First-principles data

r2SCAN ΔSCF on r2SCAN+rVV10 geometries run on bare Ir(111) slab, surface Ir atom (bonded to 9 Ir, and to C of the adsorbate; 0.2 Å above the adsorbate-free surface's top heavy atom; one of 2 alike) beside reacted GaEt3 (split into C2H5Ga (on Ir) and 2 × C2H5 (on Ir)), coverage 0.98 per nm² (remark: its lab check passed, but had no case like this; other products may be lower) finished: Ir 4f7/2 binding energy (referenced to the Fermi level, calibrated to one measured line) = 60.46 eV, binding energy offset of the iridium 4f7/2 photoemission peak from the substrate's own peak = -0.35 eV, initial-state contribution to the Ir 4f7/2 core-level shift relative to the substrate peak = -0.45 eV, final-state contribution to the Ir 4f7/2 core-level shift relative to the substrate peak = 0.10 eV